DFT results

the aqueous cleavage of the Si-N bond of SiF3-N(SiH3)2 (a cluster model of silicon nitride) by H2PO4⁻, 3 further explicit waters, etchant at 1 mol/L, associative path | PBE0-D3(BJ)/SMD//B3LYP-D4 (remark: this method missed its lab check) | Gibbs free energy of the third intermediate (adduct) relative to the separated reactants at 25 °C: 4.9 kJ mol⁻¹ | fourth transition-state free energy with respect to infinitely separated reactants (hydrogen transfer, 25 °C): 10.8 kJ mol⁻¹ | Gibbs free energy of the fourth intermediate (adduct) relative to the separated reactants at 25 °C: -11.0 kJ mol⁻¹ | Gibbs free energy at 25 °C of adduct intermediate Int5 referenced to the infinitely separated reactants: -16.0 kJ mol⁻¹ | free energy of the sixth transition state (Si-N bond breaking) relative to the isolated reactants at 25 °C: -9.6 kJ mol⁻¹ | G(product complex) − G(separated reactants) at 25 °C: -34.1 kJ mol⁻¹
F⁻ attack on Si(OH)F2-OH with Si–O bond breaking in aqueous medium, 3 additional explicit water molecules, 1 M etchant, associative mechanism | DLPNO-CCSD(T)/CBS//B3LYP-D4 plus ωB97M-V/SMD solvation (remark: this method missed its lab check) | Gibbs free energy of the third intermediate (adduct) relative to the separated reactants at 25 °C: 28.1 kJ mol⁻¹ | Gibbs free energy change at 25 °C on going from the separated reactants to transition state 4 (breaking of the Si-O bond): 29.0 kJ mol⁻¹
cleavage of the Si–O bond by NH3 in water for the Si(OSiH3)2F-OSiH3 cluster model of SiO2, 3 additional explicit water molecules, 1 M etchant, associative mechanism | ωB97M-V/SMD//B3LYP-D4 (remark: this method missed its lab check) | Gibbs free energy of the third intermediate (adduct) relative to the separated reactants at 25 °C: 65.3 kJ mol⁻¹ | Gibbs free energy of the fourth intermediate (adduct) relative to the separated reactants at 25 °C: 65.1 kJ mol⁻¹ | G(product complex) − G(separated reactants) at 25 °C: 35.5 kJ mol⁻¹
Si–N bond cleavage by H3PO4 together with H3O⁺ in the silicon nitride cluster model Si(NH2)2(OH)-NHSiH3 in aqueous solution, 3 additional explicit water molecules, 1 M preassociated etchant, associative pathway | ωB97M-V/SMD//B3LYP-D4 (remark: this method missed its lab check) | Gibbs free energy of the third intermediate (adduct) relative to the separated reactants at 25 °C: -76.5 kJ mol⁻¹ | G(product complex) − G(separated reactants) at 25 °C: -139.5 kJ mol⁻¹
rupture of the Si–N linkage upon HF2⁻ attack on Si(NH2)3–NHSi(OH)3 (a molecular model of silicon nitride) in aqueous media, 3 additional explicit water molecules, 1 M etchant, associative mechanism | ωB97M-V/C-PCM//B3LYP-D4 (remark: this method missed its lab check) | Gibbs free energy of the third intermediate (adduct) relative to the separated reactants at 25 °C: -1.5 kJ mol⁻¹ | Gibbs free energy change at 25 °C on going from the separated reactants to transition state 4 (breaking of the Si-N bond): 2.2 kJ mol⁻¹ | G(product complex) − G(separated reactants) at 25 °C: -50.0 kJ mol⁻¹
aqueous cleavage of the Si-O bond of Si(OSiH3)F2-OSiH3 (a cluster model of SiO2) by water (helped by acetic acid), 3 additional explicit water molecules, 1 M etchant, associative mechanism | PBE0-D3(BJ)/SMD//B3LYP-D4 (remark: this method missed its lab check) | Gibbs free energy of the third intermediate (adduct) relative to the separated reactants at 25 °C: 42.1 kJ mol⁻¹ | Gibbs free energy change at 25 °C on going from the separated reactants to transition state 4 (breaking of the Si-O bond): 44.7 kJ mol⁻¹ | G(product complex) − G(separated reactants) at 25 °C: 26.6 kJ mol⁻¹
Zr(OH)3-OZr(OH)3 + 2 HF reaction (aqueous, Zr-O cleavage, ZrO2 cluster model), 3 additional explicit water molecules, 1 M preassociated etchant, incoming ligand binds to the metal first | PBE0-D3(BJ)/SMD//B3LYP-D4 (remark: this method missed its lab check; includes the metal's uptake of water; the metal may hold too few waters; forms with a further bridge, which can be much lower, were left out) | G_rel of intermediate 3 (bond intact, new non-H2O ligand on metal, zero at separated reactants, 25 °C): -107.5 kJ mol⁻¹ | Gibbs free energy change at 25 °C on going from the separated reactants to transition state 4 (breaking of the Zr-O bond): -103.5 kJ mol⁻¹ | G(product complex) − G(separated reactants) at 25 °C: -110.9 kJ mol⁻¹
aqueous reaction of the HF2⁻ ion with Zr(OH)3–OSi(OH)3 (a molecular model of zirconium silicate) to cleave the Zr–O linkage, microsolvated by 3 extra waters, 1 mol/L etchant, metal binds the entering ligand first | LC-ωPBE-D3(BJ)/SMD//B3LYP-D4 (remark: this method missed its lab check; includes the metal's uptake of water; the metal may hold too few waters; forms with a further bridge, which can be much lower, were left out) | G_rel of intermediate 3 (bond intact, new non-H2O ligand on metal, zero at separated reactants, 25 °C): -71.9 kJ mol⁻¹ | Gibbs free energy change at 25 °C on going from the separated reactants to transition state 4 (breaking of the Zr-O bond): -48.1 kJ mol⁻¹ | G(product complex) − G(separated reactants) at 25 °C: -76.7 kJ mol⁻¹